Simulation summary

With r2SCAN ΔSCF on HSE06 geometries, we obtain for a Zn atom (bonded to 1 N at 1.93 Å and 3 O at 1.95 to 2.17 Å; bonded to the added N; 2.9 Å into the amorphous InGaZn4O7 from the interface) at an O vacancy with added N (charge 0; spin moment 1 μB; 2.2 Å into the amorphous InGaZn4O7 from the interface) in a stack of a-Al2O3/a-InGaZn4O7 stack (remark: atoms' shifts narrowly missed their lab check; one small model of the interface; the mean of any spin-split line) a Zn 2p binding energy shift relative to the average inside the defect-free amorphous InGaZn4O7 of 0.11 eV.
With r2SCAN ΔSCF, we obtain for a Zn atom (neighbours O at 1.91, 1.92, 2.11 and 2.13 Å; nearest metal Ga at 2.88 Å; 3.93 Å from the defect) at an O vacancy (charge +2; the missing O was bonded to 1 In, 1 Ga and 2 Zn; nearest metals Zn at 2.2 Å, Ga at 2.3 Å, Zn at 2.4 Å, In at 2.6 Å and Zn at 3.4 Å) in amorphous indium gallium zinc oxide with an atomic ratio of In:Ga:Zn = 2:1:3 (remark: not checked against measurements; a learned potential made the glass; without the cell's charged background, about 0.2 eV higher per unit of positive charge) a Zn 2p core-level binding energy shift relative to the Zn average in the defect-free film of 0.10 eV.
With r2SCAN ΔSCF, we obtain for a Zn atom (neighbours O at 1.81, 1.90 and 1.94 Å; nearest metal Zn at 2.70 Å; 2.26 Å from the defect) at interstitial H (charge +1; as a hydroxyl; nearest metals Zn at 2.3 Å, Zn at 2.4 Å, Zn at 2.6 Å, Zn at 2.7 Å and Zn at 2.8 Å) in amorphous ternary oxide containing indium and zinc in a mole ratio of 1 to 5 (remark: not checked against measurements; a learned potential made the glass; includes a lasting rearrangement of the glass; without the cell's charged background, about 0.2 eV higher per unit of positive charge) a Zn 2p core-level binding energy shift relative to the Zn average in the defect-free film of 0.41 eV.
With HSE06 ΔSCF on r2SCAN geometries, we obtain for a Zn atom (neighbours O at 1.86, 1.90 and 1.99 Å; nearest metal Zn at 2.85 Å; 2.22 Å from the defect) at an O vacancy (charge +2; the missing O was bonded to 1 Ga and 3 Zn; nearest metals Zn at 2.2 Å, Zn at 2.4 Å, Zn at 2.8 Å, Ga at 2.9 Å and Ga at 3.1 Å) in amorphous ternary oxide containing gallium and zinc in a mole ratio of 1 to 5 (remark: not checked against measurements; a learned potential made the glass; includes a lasting rearrangement of the glass; without the cell's charged background, about 0.2 eV higher per unit of positive charge) a Zn 2p core-level binding energy shift relative to the Zn average in the defect-free film of 1.43 eV.
With LAK ΔSCF on r2SCAN geometries, we obtain for a Zn atom (neighbours O at 1.96, 1.96 and 2.15 Å; H at 1.73 Å; nearest metal Zn at 2.63 Å; 1.73 Å from the defect) at an O vacancy with one H 4.3 Å away (charge +1; as H on metal; the missing O was bonded to 2 In and 1 Ga; the metals nearest to the vacant site are Ga at 1.9 Å, In at 2.4 Å, In at 2.9 Å, Zn at 3.3 Å and Zn at 4.0 Å) in amorphous InGaZnO4 with a low mass density of 4.75 g cm⁻³ (remark: not checked against measurements; a learned potential made the glass; without the cell's charged background, about 0.2 eV higher per unit of positive charge) a Zn 2p core-level binding energy shift relative to the Zn average in the defect-free film of 0.61 eV.
With LAK ΔSCF on r2SCAN geometries, we obtain for a Zn atom (with a share of the trapped electrons; neighbours O at 1.90, 2.05 and 2.19 Å; nearest metal Zn at 2.41 Å; 4.21 Å from the defect) at interstitial H (charge -1; as a hydroxyl; nearest metals Zn at 2.6 Å, Zn at 2.6 Å, Zn at 2.6 Å, Ga at 2.6 Å and Zn at 2.8 Å) in amorphous indium gallium zinc oxide with an atomic ratio of In:Ga:Zn = 1:3:6 (remark: not checked against measurements; a learned potential made the glass; it may ionize in a larger cell; metals trap two of the electrons, and in HSE06 such forms are almost never as stable as charge +1; includes a lasting rearrangement of the glass; without the cell's charged background, about 0.2 eV higher per unit of positive charge) a Zn 2p core-level binding energy shift relative to the Zn average in the defect-free film of -0.34 eV.